Simulation summary

Ag3PSe4 in Pmn21, -0.8% biaxial strain in the (100) plane by HSE06 (remark: doubtful: this method may have relaxed the cell to another structure than the given one) → computed lowest direct bandgap 1.409 eV, E_strain 0.850 meV atom⁻¹, average in-plane stress (tensile positive) -0.548 GPa
Co₉Cr₂Ti in P4/mmm by PBEsol → C33 428.0 GPa, C44 204.3 GPa, Poisson's ratio from the Hill-averaged bulk and shear moduli 0.248, polycrystalline P-wave velocity 7.391 km s⁻¹, transverse acoustic velocity vT in polycrystalline form 4.279 km s⁻¹, elastic Debye temperature θD 647.8 K